With r2SCAN+rVV10, we obtain for USeBr (space group P-1) a minimum U–Se interatomic distance of 2.93 Å and a minimum U–Br interatomic distance of 3.05 Å.
With r2SCAN meta-GGA, we obtain for Ni$_{3}$CuAl$_{2}$ (space group Cmmm) a minimum Ni–Al interatomic distance of 2.47 Å and a minimum Ni–Cu interatomic distance of 2.47 Å.
With r2SCAN+rVV10, we obtain for K$_{3}$AgCd$_{2}$Cl$_{9}$ (space group P-3m1) a minimum Ag–Cl interatomic distance of 2.55 Å, a minimum Cd–Cl interatomic distance of 2.56 Å and a minimum K–Cl interatomic distance of 3.54 Å.
With r2SCAN meta-GGA, we obtain for BaCo2Ga3Al6 (space group P6/mmm) a minimum Co–Ga interatomic distance of 2.28 Å, a minimum Co–Al interatomic distance of 2.54 Å and a minimum Ba–Al interatomic distance of 3.55 Å.
Calculations on Hf$_{2}$AuSb$_{3}$ (space group P-4m2) with r2SCAN meta-GGA yield a minimum Au–Sb interatomic distance of 2.82 Å and a minimum Hf–Sb interatomic distance of 2.97 Å.
Calculations on Ti$_{6}$TaAl$_{5}$ (space group Cmmm) with r2SCAN meta-GGA yield a minimum Ti–Al interatomic distance of 2.67 Å and a minimum Ti–Ta interatomic distance of 2.76 Å.
With r2SCAN meta-GGA, we obtain for TaWMo$_{2}$ (space group P4/mmm) a minimum W–Mo interatomic distance of 2.74 Å and a minimum Ta–Mo interatomic distance of 2.78 Å.
Calculations on Cs2PdTeS (space group Imm2) with r2SCAN+rVV10 yield a minimum Pd–S interatomic distance of 2.44 Å, a minimum Pd–Te interatomic distance of 2.62 Å and a minimum Cs–S interatomic distance of 3.50 Å.